First-principles data

Compound; System; Theory; Remark; ΔE_ads relative to the clean surface (positive = weaker adsorption) [eV]
SiH3SiHSiH3 on TaSi2(10-12) with Si termination and an Cl precoverage of 9.2 per nm²; 1.53 nm² cell; optB88-vdW//rev-vdW-DF2; "the same calculation in rev-vdW-DF2 missed its lab check on clean surfaces; the surface itself rearranges; the layer rearranges into a higher form than its reference, and a lower one may exist; an adsorbate has partly split; an adsorbed state may be short-lived; the layer has a lower arrangement that the search missed; may include a further rebuilding of the surface; the layer is metastable"; 1.70